Relaxed structures from a DFT study of the reaction MoCp2Cl2* → MoCp2Cl* + Cl* on Mo(110) precovered with 11.4 O per nm²

They can include metastable forms and reference structures, such as a clean host or a free molecule. Learned potentials proposed many of the starting structures, and made any amorphous part.

A slab (Mo100O20), relaxed in rev-vdW-DF2 with the first 50 atoms held:
120
Lattice="13.6343 0 0 -4.5448 12.8545 0 0 0 27.5" pbc="T T F"
Mo 0 0 6
Mo 2.727 0 6
Mo 5.454 0 6
Mo 8.181 0 6
Mo 10.907 0 6
Mo -0.909 2.571 6
Mo 1.818 2.571 6
Mo 4.545 2.571 6
Mo 7.272 2.571 6
Mo 9.998 2.571 6
Mo -1.818 5.142 6
Mo 0.909 5.142 6
Mo 3.636 5.142 6
Mo 6.363 5.142 6
Mo 9.089 5.142 6
Mo -2.727 7.713 6
Mo 0 7.713 6
Mo 2.727 7.713 6
Mo 5.454 7.713 6
Mo 8.181 7.713 6
Mo -3.636 10.284 6
Mo -0.909 10.284 6
Mo 1.818 10.284 6
Mo 4.545 10.284 6
Mo 7.272 10.284 6
Mo 0.909 1.286 8.226
Mo 3.636 1.286 8.226
Mo 6.363 1.286 8.226
Mo 9.089 1.286 8.226
Mo 11.816 1.286 8.226
Mo 0 3.856 8.226
Mo 2.727 3.856 8.226
Mo 5.454 3.856 8.226
Mo 8.181 3.856 8.226
Mo 10.907 3.856 8.226
Mo -0.909 6.427 8.226
Mo 1.818 6.427 8.226
Mo 4.545 6.427 8.226
Mo 7.272 6.427 8.226
Mo 9.999 6.427 8.226
Mo -1.818 8.998 8.226
Mo 0.909 8.998 8.226
Mo 3.636 8.998 8.226
Mo 6.363 8.998 8.226
Mo 9.089 8.998 8.226
Mo -2.727 11.569 8.226
Mo 0 11.569 8.226
Mo 2.727 11.569 8.226
Mo 5.454 11.569 8.226
Mo 8.181 11.569 8.226
Mo 2.835 0.005 10.438
Mo 3.632 5.142 10.437
Mo 6.366 5.133 10.44
Mo 9.079 5.125 10.443
Mo 2.661 7.704 10.432
Mo 5.377 7.704 10.429
Mo 1.873 10.275 10.437
Mo -4.449 12.852 10.447
Mo 5.558 0.003 10.455
Mo -0.88 2.568 10.466
Mo 1.857 2.577 10.468
Mo 4.598 2.581 10.468
Mo 7.319 2.567 10.461
Mo 10.029 2.562 10.462
Mo 0.898 5.137 10.459
Mo 11.793 5.124 10.451
Mo -0.044 7.708 10.477
Mo 8.123 7.704 10.497
Mo 10.87 7.715 10.524
Mo -3.587 10.244 10.491
Mo -0.845 10.252 10.485
Mo 4.576 10.26 10.452
Mo 7.304 10.255 10.456
Mo 3.73 12.847 10.465
Mo 6.451 12.846 10.459
Mo 4.439 6.356 12.541
Mo 1.777 6.28 12.628
Mo 7.097 6.397 12.575
Mo -2.286 11.602 12.639
Mo 1.103 1.229 12.723
Mo 3.836 1.213 12.716
Mo 6.567 1.234 12.716
Mo 9.28 1.248 12.721
Mo 12.008 1.247 12.725
Mo 2.753 3.748 12.662
Mo 0.036 3.758 12.718
Mo 5.425 3.802 12.672
Mo 8.167 3.814 12.711
Mo 10.936 3.777 12.72
Mo -0.995 6.284 12.669
Mo 9.874 6.319 12.675
Mo 3.317 8.874 12.666
Mo 6.036 8.926 12.666
Mo 0.461 11.562 12.663
Mo 3.159 11.551 12.677
Mo 5.872 11.584 12.671
Mo 8.605 11.612 12.652
Mo 0.539 8.892 12.807
Mo 8.688 8.969 12.827
Mo -2.231 8.986 12.969
O 4.593 10.192 13.646
O 1.877 10.148 13.653
O 7.314 10.236 13.678
O -3.604 10.404 13.717
O -0.909 10.401 13.718
O 0.442 5.447 13.848
O 8.344 5.529 13.838
O 2.454 0.309 13.912
O 5.178 0.291 13.901
O 7.896 0.279 13.903
O 10.626 0.295 13.911
O 13.357 0.313 13.92
O 1.403 2.884 13.903
O 4.076 2.885 13.882
O 6.752 2.917 13.881
O 9.514 2.895 13.903
O 12.28 2.876 13.926
O 11.212 5.435 13.881
O -0.812 7.896 13.875
O 9.961 7.922 13.913
